* Pd3Se16Ta4 [C2/m, no. 12]: r2SCAN+rVV10 mean Bader basin volume (Pd) 15.5 Å³, mean Bader basin volume (Ta) 12.8 Å³, mean Bader basin volume (Se) 25.7 Å³
* Ni2Pd5 [I4/mmm]: r²SCAN net moment 0.5 μB/atom
* AgBi2Pd8 [Immm, no. 71]: r²SCAN unscreened plasma energy of free electrons 4.48 eV, least unscreened plasma energy over polarisations 4.12 eV, plasmonic quality −ε1/ε2 at 633 nm 0.53, sunlight absorbed by an opaque piece 35 %, daylight through a 10 nm film 24 %, width of hyperbolic range 0.00 eV
* BeHf [Cmcm, no. 63]: r²SCAN permittivity at 633 nm (ε1) -4.4, permittivity at 633 nm (ε2) 14
* CH10AlFN2O6P2 [Cmcm, no. 63]: r2SCAN+rVV10 electrons per atom (filled shells, C 2p) 3.6, band centre from the valence band top (filled shells, C 2p) -3.53 eV, electrons per atom (filled shells, P 3p) 1.2, band centre from the valence band top (filled shells, P 3p) -4.48 eV, electrons per atom (filled shells, O 2p) 5.1, band centre from the valence band top (filled shells, O 2p) -2.16 eV
* FeNa3S8Sn3 [R-3m, no. 166]: r²SCAN states at the Fermi level 0.20 per eV per atom
* Sc6Ni5Ge [Immm]: r²SCAN mean Bader charge (Sc) 1.49 e, mean Bader charge (Ni) -1.47 e, mean Bader charge (Ge) -1.60 e
* Sc5Ru4Sn [P4/mmm]: r²SCAN interband ε2 (3 eV) 17, interband ε2 (5 eV) 12
* C24H20N2O12 [P-1]: r2SCAN+rVV10 volume 9 Å³/atom
* Na3CeY2O6 [C2/m]: r2SCAN+U volume 14 Å³/atom
* Na4LiV3O8 [C2/m]: r2SCAN+U shifted to the HSE06 gap computed onset above band gap 0.11 eV, onset of direct absorption at 10 per μm 2.34 eV, direct absorption at 589 nm 0.00 per μm, efficiency of an ideal solar cell 0.5 μm thick by direct absorption 16.3 %
* SSbSc2 [Pnma, no. 62]: r²SCAN colour CIELAB (L*) 65, colour CIELAB (a*) -2, colour CIELAB (b*) -1, colour CIELAB (C*) 3